{"compound": "gaseous CoCp(NH3)", "system": "name: ammine(cyclopentadienyl)cobalt", "method": "binary-encounter-Bethe (BEB) theory on Hartree-Fock orbitals with an ωB97M-V threshold", "remark": "not checked against measurements", "electron-impact TICS at 70 eV [Å²]": 18.3, "electron-impact TICS at 100 eV [Å²]": 18.2, "electron-impact TICS at 200 eV [Å²]": 15.2, "electron-impact TICS at 500 eV [Å²]": 9.38, "electron-impact TICS at 1000 eV [Å²]": 5.84}
{"compound": "gaseous SOI2", "system": "name: diiodooxosulfur", "method": "binary-encounter-Bethe (BEB) theory on G0W0 levels//ωB97X-D3(BJ)", "remark": "not checked against measurements", "electron-impact TICS at 70 eV [Å²]": 15.3, "electron-impact TICS at 100 eV [Å²]": 14.3, "electron-impact TICS at 200 eV [Å²]": 10.8, "electron-impact TICS at 500 eV [Å²]": 6.08, "electron-impact TICS at 1000 eV [Å²]": 3.62}